{"compound": "Al8As7P", "space_group": "No. 156", "method": "PBE+D3(BJ)", "remark": "doubtful: it includes the strain energy of another functional's geometry", "energy of mixing from AlAs and AlP in the P63mc structure [meV/atom]": 2.607}
{"compound": "Al4As3P", "space_group": "No. 8", "method": "r2SCAN", "remark": "doubtful: it includes the strain energy of another functional's geometry", "energy of mixing from AlAs and AlP in the P63mc structure [meV/atom]": 5.532}